- Ca5YS6 (space group C2/m): r2SCAN reflectivity (450 nm) 13 %, reflectivity (550 nm) 9 %, reflectivity (633 nm) 7 %, reflectivity (650 nm) 6 %
- Hf₂NiAu₃Al₂ (space group P3m1): r2SCAN reflectivity (450 nm) 46 %, reflectivity (550 nm) 46 %, reflectivity (633 nm) 44 %, reflectivity (650 nm) 44 %
- NbV₄Mo₃ (space group Pmmm): r2SCAN reflectivity (450 nm) 56 %, reflectivity (550 nm) 61 %, reflectivity (633 nm) 60 %, reflectivity (650 nm) 60 %
- La₂Nb₂O₅Se₂ (space group I4/mmm): r2SCAN reflectivity (450 nm) 18 %, reflectivity (550 nm) 13 %, reflectivity (633 nm) 8 %, reflectivity (650 nm) 9 %